DFT results

When an O atom (bonded to 1 Ga and 2 Zn at 1.83 to 1.88 Å) in low-density amorphous InGaZnO4 (5.53 g/cm³) (defect-free, quenched sample 4) is calculated with r²SCAN (remark: such values missed their lab check; a learned potential made the glass), the quadrupole coupling C_Q of ¹⁷O is 3.78 MHz and the field-gradient asymmetry η is 0.37.